[DFT-HSE06] Hg2Zn3S4Se(010) in #8, t_film = 7.9 Å: ⟨d_NN⟩ = 2.344 angstrom, height difference between the highest and lowest nuclei in the film = 6.545 angstrom, minimum interatomic distance = 2.267 angstrom
[BEEF-vdW] La2Zn4InGa in Pmm2 (remark: doubtful: it includes the strain energy of another functional's geometry): mixing energy relative to LaZn2In and LaZn2Ga in the Pmma structure = 11.41 meV/atom
[DFT-r2SCAN] Sr7Au3 in #186, Ba_Sr defect (site 1 of 3), dopant: Ba, 7.14%: N(E) within ~0.4 eV of E_F = 0.807 states/eV per atom
[DFT-r2SCAN] In3Al5N8 in Cm, Sn substituting for Al (site 4 of 5), 1 in 10: calculated width of the largest electronic gap close to E_F = 1.597 eV, calculated energy of the lowest unoccupied state relative to the highest occupied state = 0.000 eV